compound & space group & case & functional & ionization potential [eV] \\
\hline
hexagonal SrAgBi(11-20) surface & P6_3mc, No. 186 & 4.9 Å film & HSE06 & 3.68 \\